First-principles data

r2SCAN predicts that tetragonal ZrTiSi (P4/nmm) has a resistivity times mean free path along worst axis of 27.3 ×10⁻¹⁶ Ω m².

r2SCAN gives tetragonal MoMnGe (I4/mmm) an interband ε2 (0.5 eV) of 84, an interband ε2 (0.75 eV) of 49, an interband ε2 (1 eV) of 39, an interband ε2 (1.25 eV) of 30, an interband ε2 (1.5 eV) of 22 and an interband ε2 (2 eV) of 17.

r²SCAN shifted to the HSE06 gap gives monoclinic Rb2(H3PO4)(SeO4) (Pc) a refractive index at long wavelengths of 1.54, an electronic permittivity of 2.38, a refractive index at 589 nm of 1.56, a birefringence at long wavelengths of 0.038, a birefringence at 589 nm of 0.039 and a Abbe number of 70.

r2SCAN predicts that orthorhombic Y4InSnN (Cmcm) has a permittivity at 633 nm (ε1) of -1.0 and a permittivity at 633 nm (ε2) of 14.

HSE06 predicts that monoclinic Ca2WO5 (C2) has a calculated band gap of 5.05 eV.

r2SCAN gives tetragonal ScTi4Co5 (P4/mmm) an energy of formation of -0.40 eV/atom.

r2SCAN gives monoclinic Cr3RuRh6 (P21/m) a net moment of 0.00 μB/atom.

r2SCAN gives tetragonal GdOs2GeSi (I4mm) an absorption of a small sphere in water (400 to 700 nm) of 15 μm²/μm³ and an absorption of a small sphere in water (700 to 1350 nm) of 9.2 μm²/μm³.